DFT results

chd* → cyclo[CH₂CHCHCHCHCH]* + H* on Mo(110) with 3.6 PF₃ nm⁻² preadsorbed, 1.12 nm² cell, chd: 1,3-cyclohexadiene by r²SCAN+rVV10//rev-vdW-DF2 (remark: the same calculation in rev-vdW-DF2 missed its lab check on clean surfaces' barriers) -> activation barrier from the adsorbed reactant 0.15 eV, energy of the transition state less that on the clean surface, both relative to the gas -0.09 eV